Calculated properties

Formula, Space group, System, Method, Remark, Result
the reaction CH3F* → CH3* + F* on Al/Cu-terminated η2-CuAl(001) (axes b < c < a), -, -, harmonic transition-state theory on rev-vdW-DF2, this method missed its lab check on barriers, "base-10 logarithm of the forward reaction rate constant in s⁻¹ at 200 °C 9.9; base-10 logarithm of the forward reaction rate constant in s⁻¹ at 300 °C 10.5; base-10 logarithm of the forward reaction rate constant in s⁻¹ at 400 °C 10.9; log10 of the reverse rate constant in s⁻¹ at 300 °C, per site at unit coverages -13.4; log10 of the reactive uptake coefficient per gas-surface collision at T = 300 °C -1.6"
(10-10) surface of GaN with one NH2 group bonded to each outermost gallium and one hydrogen atom to each outermost nitrogen, -, "band of the symmetric N-H stretch of weakly hydrogen-bonded NH2 bonded to Ga (4 modes per cell) at the reacting site before the step N-H* + HfCl4 → N-HfCl3* + HCl, 1.0 nm² per periodic cell", r2SCAN+rVV10, -, harmonic freq. (intensity-weighted avg.) 3392 cm-1; ω_harm (D in place of H) 2457 cm-1
amorphous Al2O3 on amorphous In3GaZn2O8, -, "O atom (bonded to 1 S at 1.61 Å, 1 Al at 1.93 Å and 1 In at 2.35 Å; bonded to the added S; 1.8 Å into the amorphous In3GaZn2O8 from the interface) at an O vacancy with added S (charge +6; 1.1 Å into the amorphous In3GaZn2O8 from the interface) in a stack", PBEsol ΔSCF on HSE06 geometries, atoms' shifts narrowly missed their lab check; one small model of the interface; includes a wider rearrangement of the stack; an unsure alignment; atoms move off their sites; the passivant doesn't stay bonded at the defect, "O 1s binding energy shift relative to the average inside the defect-free amorphous In3GaZn2O8 4.08 eV; oxygen 1s chemical shift excluding final-state screening, referred to the average photoemission line inside the amorphous In3GaZn2O8 film without the defect 3.64 eV; core-hole screening part of the oxygen 1s XPS peak shift from the mean position inside the defect-free amorphous In3GaZn2O8 layer 0.44 eV"
a-In-Zn-O (cation ratio In:Zn = 1:1), -, "Zn atom (bonded to 4 O; 3.05 Å from the defect) at an O vacancy (charge +2; the missing O was bonded to 1 In and 3 Zn; nearest metals In at 1.9 Å, Zn at 2.2 Å, Zn at 2.6 Å, Zn at 3.0 Å and Zn at 3.3 Å)", r2SCAN meta-GGA, "not checked against measurements; a learned potential made the glass; includes a lasting rearrangement of the glass; without the cell's charged background, about 0.2 eV higher per unit of positive charge; with the core hole its sign may differ", "Zn 1s BE shift (initial state only) vs. mean Zn BE of the defect-free film 0.49 eV; Zn 1s binding energy shift in the initial-state approximation, relative to the same atom without the defect 0.34 eV"
cubic BN, F-43m, "Co substituting for B, defect charge -1, electron spin 3/2, local symmetry close to Td", DD-PBE0 on HSE06 geometries, -, net unpaired spin on all boron atoms combined 0.11 electrons; net unpaired spin on all cobalt atoms combined 2.39 electrons; net unpaired spin on all nitrogen atoms combined 0.50 electrons
monoclinic GaInO4Zn, P2/m, "defect pair of a Zn antisite on the Ga site and W substituting for In, cation-ordered model, 6-fold O-coordinated In site, mean neighbour distance 2.19 Å, spin moment 0 μB at charge +2 and 1 μB at charge +1", DD-r2SCAN, "such barriers missed their lab check, and real ones can be far lower", "classical barrier to electron trapping by the defect in charge state +2, from configuration-coordinate curves 0.00 eV; nonradiative electron capture barrier in the Marcus approximation, charge state +2 before capture 0.00 eV; Eb,p (classical, CC diagram, q = +1 before capture) 1.36 eV; Marcus hole-capture barrier, q = +1 0.53 eV"
exchange reaction PtF6(g) + AlI3(g) → PtF5I(g) + AlFI2(g), -, -, PW6B95-D3(BJ)//ωB97X-D3(BJ), not checked against measurements; strong spin-orbit coupling is left out, reaction enthalpy ΔHr (298 K) -227.1 kJ/mol
tetragonal Al3Ru2, I4/mmm, "vacancy-assisted Mo migration, occupying the Al lattice site, associated with a missing Al atom", RPBE on r2SCAN geometries, not checked against measurements, "vacancy–solute binding energy, positive for attraction 0.20 eV"